Computed values

compound & symmetry & system & theory & remark & result \\
\hline
Ag14InSn & P4/mmm & neutral O at an interstitial site (O(i)), 32-atom supercell, referenced to the pure elements & DFT (LDA) & doubtful: it includes the strain energy of another functional's geometry & formation energy -0.71 eV \\
C40 titanium disilicide & P6222 & substitutional Ta on the Ti site (Ta(Ti)), 16.7% Ta substitution & hybrid DFT (HSE06) & - & density of states within about 0.4 eV of the Fermi level 0.277 states/eV per atom \\